Simulation summary

MgRuRhSb [F-43m] by DFT (r2SCAN) => interband part of Im ε(ω) at a photon energy of 0.5 eV 18, interband part of Im ε(ω) at a photon energy of 0.75 eV 29, interband part of Im ε(ω) at a photon energy of 1 eV 26, interband part of Im ε(ω) at a photon energy of 1.25 eV 21, interband part of Im ε(ω) at a photon energy of 1.5 eV 20, interband part of Im ε(ω) at a photon energy of 2 eV 21
Ca8Mg [No. 139] by DFT (r2SCAN) => interband part of Im ε(ω) at a photon energy of 3 eV 1.7, interband part of Im ε(ω) at a photon energy of 5 eV 3.1
GaP2Ta5 [No. 140] by DFT (r2SCAN) => interband part of Im ε(ω) at a photon energy of 0.5 eV 78, interband part of Im ε(ω) at a photon energy of 0.75 eV 48, interband part of Im ε(ω) at a photon energy of 1 eV 36, interband part of Im ε(ω) at a photon energy of 1.25 eV 26, interband part of Im ε(ω) at a photon energy of 1.5 eV 25, interband part of Im ε(ω) at a photon energy of 2 eV 22
Au2BaSi2 [No. 129] by DFT (r2SCAN) => interband part of Im ε(ω) at a photon energy of 3 eV 9.7, interband part of Im ε(ω) at a photon energy of 5 eV 6.5
Ag2BiMg2 [No. 127] by DFT (r2SCAN) => interband part of Im ε(ω) at a photon energy of 0.5 eV 67, interband part of Im ε(ω) at a photon energy of 0.75 eV 45, interband part of Im ε(ω) at a photon energy of 1 eV 35, interband part of Im ε(ω) at a photon energy of 1.25 eV 38, interband part of Im ε(ω) at a photon energy of 1.5 eV 30, interband part of Im ε(ω) at a photon energy of 2 eV 22
CN3S4Sc8 [No. 166] by DFT (r2SCAN) => interband part of Im ε(ω) at a photon energy of 3 eV 4.8, interband part of Im ε(ω) at a photon energy of 5 eV 7.9
TmTl3 [Pm-3m] by DFT (r2SCAN) => interband part of Im ε(ω) at a photon energy of 3 eV 9.3, interband part of Im ε(ω) at a photon energy of 5 eV 5.2
Au4NiZn3 [No. 123] by DFT (r2SCAN) => interband part of Im ε(ω) at a photon energy of 3 eV 8.4, interband part of Im ε(ω) at a photon energy of 5 eV 4.8
AuCa2Ge [No. 11] by DFT (r2SCAN) => interband part of Im ε(ω) at a photon energy of 0.5 eV 12, interband part of Im ε(ω) at a photon energy of 0.75 eV 14, interband part of Im ε(ω) at a photon energy of 1 eV 16, interband part of Im ε(ω) at a photon energy of 1.25 eV 18, interband part of Im ε(ω) at a photon energy of 1.5 eV 26, interband part of Im ε(ω) at a photon energy of 2 eV 16
Au4Ba2MgSn3 [No. 115] by DFT (r2SCAN) => interband part of Im ε(ω) at a photon energy of 0.5 eV 47, interband part of Im ε(ω) at a photon energy of 0.75 eV 29, interband part of Im ε(ω) at a photon energy of 1 eV 24, interband part of Im ε(ω) at a photon energy of 1.25 eV 18, interband part of Im ε(ω) at a photon energy of 1.5 eV 16, interband part of Im ε(ω) at a photon energy of 2 eV 20
Ta4Pt5Zn [P4/mmm] by DFT (r2SCAN) => interband part of Im ε(ω) at a photon energy of 3 eV 14, interband part of Im ε(ω) at a photon energy of 5 eV 11
Ag2Mg [No. 63] by DFT (r2SCAN) => interband part of Im ε(ω) at a photon energy of 0.5 eV 89, interband part of Im ε(ω) at a photon energy of 0.75 eV 36, interband part of Im ε(ω) at a photon energy of 1 eV 13, interband part of Im ε(ω) at a photon energy of 1.25 eV 5.9, interband part of Im ε(ω) at a photon energy of 1.5 eV 3.3, interband part of Im ε(ω) at a photon energy of 2 eV 4.2